Task: estimate the HSE06 result for triclinic In<sub>6</sub>Y<sub>9</sub>Zr in P1 (middle pair).
Answer: DOS within ~0.4 eV of E<sub>F</sub> 0.640 states/eV per atom

Q: What does BLYP give for a neutral silver monovacancy in hexagonal Ag<sub>2</sub>Al<sub>3</sub>La in P6/mmm (36-atom cell)?
A: The DOS within ~0.4 eV of E<sub>F</sub> is 0.357 states/eV per atom.